{"formula": "tetragonal LaPdGeO", "sg": "P4/nmm, No. 129", "xc": "r²SCAN", "D_calc [g cm⁻³]": 7.32, "decomposition energy ΔEd (compound minus competing phases) [meV/atom]": -12, "crystal binding energy relative to isolated atoms [eV atom⁻¹]": 5.67, "DOS at the Fermi level [per eV per atom]": 0.28}
{"formula": "monoclinic Pb₈Tb₁₈WI₁₈", "sg": "Cm, No. 8", "case": "spin-restricted", "xc": "r²SCAN+rVV10", "E_f [eV atom⁻¹]": -1.15}
{"formula": "orthorhombic ZnAlPS", "sg": "Pmn2₁, No. 31", "case": "Cu substituting for Zn", "xc": "r²SCAN, against HSE06's band edges", "copper acceptor binding energy relative to the top of the valence band [eV]": 0.95, "deepest defect level measured from the nearest band edge [eV]": 0.95}
{"formula": "rhombohedral LaC₉", "sg": "R3̄m, No. 166", "case": "spin-restricted", "xc": "r²SCAN+D4", "atomic volume [Å^3/atom]": 10.4}
{"formula": "Cs2RbYH6", "sg": "Fm-3m", "xc": "r²SCAN", "D_calc [g cm⁻³]": 3.13, "decomposition energy ΔEd (compound minus competing phases) [meV/atom]": 58, "crystal binding energy relative to isolated atoms [eV atom⁻¹]": 2.41}
{"formula": "W2NiPt3", "sg": "Pmmm", "xc": "r²SCAN", "bulk modulus B [GPa]": 304}
{"formula": "triclinic LiMoSe₂", "sg": "P1̄, No. 2", "xc": "r²SCAN+rVV10", "bulk modulus B [GPa]": 75}
{"formula": "La2SiO4Te", "sg": "Pbcm", "case": "Ca on La's site", "xc": "r²SCAN", "room-temperature linewidth of the acceptor emission band [eV]": 0.48}
{"formula": "orthorhombic LaZrO₃", "sg": "Pnma, No. 62", "xc": "r²SCAN", "bulk modulus B [GPa]": 170}
{"formula": "Heusler Cu2HfAl", "sg": "Fm-3m", "xc": "r²SCAN", "rms electron velocity at the Fermi level [10⁵ m/s]": 8.33, "unscreened plasma frequency along a [eV]": 5.90, "plasma frequency for light polarized along b [eV]": 5.90, "plasma energy along the c direction [eV]": 5.90}
{"formula": "NaIr4GaAl2Ge", "sg": "P4/nmm", "case": "(001) surface", "xc": "r²SCAN+rVV10", "specific surface energy [J/m^2]": 0.41}
{"formula": "tetragonal La₂Sn", "sg": "I4/mmm, No. 139", "case": "(103) facet", "xc": "r²SCAN+rVV10", "work function φ [eV]": 3.25}
{"formula": "orthorhombic Fe₃Co₅NiGaSi₂", "sg": "Pmn2₁, No. 31", "xc": "r²SCAN", "net spin moment [μ_B/atom]": 1.44}
{"formula": "orthorhombic KLaCu₂Sb₂S₆", "sg": "Pmn2₁, No. 31", "case": "(110) facet, slab: large", "xc": "the study of adsorption in HSE06 (starting from r²SCAN+rVV10's structures)", "energy of adsorption of H₂O from the Heyd–Scuseria–Ernzerhof (HSE06) functional [eV]": -0.80}
{"formula": "rhombohedral NaSi₂(AsO₄)₃", "sg": "R3̄, No. 148", "xc": "G₀W₀@r²SCAN", "computed QP gap at the G0W0 level [eV]": 7.08}
{"formula": "rhombohedral Ti₂SiTe₂", "sg": "R3̄m, No. 166", "xc": "r²SCAN+rVV10", "net spin moment [μ_B/atom]": 0.00}